Calculations on the ZnPdRhFe (110) surface (F4̄3m) (8.4-Å-thick slab) with r²SCAN (remark: doubtful) yield a spin polarization P close to the Fermi level of -60.88 %.